Simulation summary

crystal; case; theory; remark; binding energy (positive if bound) relative to a free Br atom (charge 0 before and after) [eV]; binding energy (positive if bound) relative to a free Br atom (Fermi level at the VBM of Si0.75Ge0.25) [eV]; binding energy (positive if bound) relative to a free Br atom (Fermi level at mid-gap of Si0.75Ge0.25) [eV]; binding energy (positive if bound) relative to a free Br atom (Fermi level at the CBM of Si0.75Ge0.25) [eV]
Si dangling bond (backed by two Si and one O) with added Br near the interface of SiO2 on Si0.75Ge0.25(001) strained to Si; 0.8 angstroms inside the Si0.75Ge0.25 from interface 2; HISS; "one site in one model; the site was built around H, so may be tight; a lower structure may be missing; not checked against measurements"; 1.47; 1.05; 1.47; 1.47